First-principles data

Task: estimate the PBE0@PBE result for a nanosheet of Ge2Sb2S5 (two layers, turned 180°, S over a deeper S).
Answer: ionization potential 5.9 eV

Task: estimate the r²SCAN result for Ta2NbN3 (P-6).
Answer: average DOS within approximately ±0.4 eV of the Fermi level 0.105 states/eV per atom